We ran r²SCAN on rock-salt LuS (Fm-3m) and found that its DOS within ~0.2 eV of EF is 0.405 states/eV per atom and its mean Fermi speed is 9.601 10⁵ m/s.